First-principles data

formula & symmetry & functional & CBM effective mass [m0] \\
\hline
Rb2Hg2Te2Se & C2/m & r²SCAN+rVV10 & 0.29 \\
Ga2SnTe & I-42d & r²SCAN+rVV10 & 0.04 \\
triclinic Ti3MgCe4O12 & P-1, triclinic & r²SCAN+U & 6.40 \\
rhombohedral CoNiY2O6 & R-3, rhombohedral & r²SCAN+U & 1.30 \\